Compound, Space group, System, Functional, D(E) averaged from about 0.2 eV below to about 0.2 eV above EF [states/eV per atom]
Ti3Rh2Pt2(001) surface, #12, 6.3-Å-thick slab, BLYP, 0.839
TiIrPdCu(110) surface, #216, 8.5-Å-thick slab, HSE06 hybrid DFT, 0.347